Computed values

formula & space group & theory & atomic volume [Å3/atom] \\
\hline
Ca$_{5}$La$_{2}$O$_{6}$ & R$\bar{3}$m & r²SCAN0 & 16 \\
AgHg$_{3}$Si$_{2}$OF$_{13}$ & R3m & r2SCAN & 12 \\
MgTi$_{3}$C$_{2}$ & P6$_{3}$/mmc & r2SCAN & 14 \\
Nb$_{8}$C & P$\bar{1}$ & r2SCAN & 17 \\